First-principles data

## In3Hf6N4 [P-6m2]
r²SCAN results
density: 11.89 g/cm³
energy above competing phases: 42 meV/atom
cohesive energy: 6.22 eV/atom
states at Fermi level: 0.41 per eV per atom

## Ge2Ta2O7 [#36]
r2SCAN+rVV10 results
density: 7.20 g/cm³
energy above competing phases: 168 meV/atom
cohesive energy: 6.41 eV/atom

## TaNi2Se3 [#11]
r2SCAN+rVV10 results
density: 7.72 g/cm³
energy above competing phases: 14 meV/atom
cohesive energy: 4.98 eV/atom
states at Fermi level: 0.47 per eV per atom

## CaAl2ThO6 [Pmc21]
r²SCAN results
density: 6.64 g/cm³
energy above competing phases: 35 meV/atom
cohesive energy: 6.78 eV/atom